DFT results

At the HSE level, C on Hf's site near the interface of monoclinic HfO2(001) on amorphous SiO2 (interface 2 + 0.4 Å into m-HfO2, 7 oxygen neighbours) (remark: one site in one model; a metastable level; includes a wider rearrangement of the stack; this method missed its lab check) shows a (0/-1) charge transition level above the a-SiO2 VBM of 6.09 eV and a conduction band minimum of amorphous SiO2 minus the (0/-1) charge transition level of 1.38 eV.